DFT results

With r2SCAN meta-GGA, we obtain for fluorine dissolved at low concentration in Zr2GaN in No. 194 a ΔH_sol(F on N site) of -2.06 eV, a N-site substitutional solution enthalpy of F at solute saturation of 2.85 eV and a volume change per F atom substituting for N of 2.6 Å3.